Calculated properties

compound & symmetry & functional & result \\
\hline
Ba2CaPd3O6 & Fmmm & G0W0 from r2SCAN & least direct gap by G0W0 from r2SCAN 3.14 eV; excess of the least direct gap over the band gap by G0W0 from r2SCAN 0.04 eV \\
LaCa$_4$Te$_5$ & I4/mmm, No. 139 & r2SCAN+rVV10 & bulk modulus 45 GPa \\